First-principles data

Q: What does r2SCAN meta-GGA give for the (1 1 0) face of Rb$_3$YF$_6$ (rubidium yttrium fluoride) [Fm$\bar{3}$m, No. 225] (terminated by 2 F over Rb$_3$YF$_2$, from the bulk band edges)?
A: The valence band maximum below the vacuum level is 7.79 eV.

Task: estimate the r2SCAN meta-GGA result for a nearest-neighbor $\mathrm{Hf_{Ga}}$–$\mathrm{In_{Ga}}$ pair in beta-Ga$_2$O$_3$ [C2/m, No. 12].
Answer: binding energy E$_b$ for ($\mathrm{Hf_{Ga}}$-$\mathrm{In_{Ga}}$) (q = +1) formed from $\mathrm{Hf_{Ga}}$ (q = +1) + $\mathrm{In_{Ga}}$ (q = 0) (positive = bound) 0.00 eV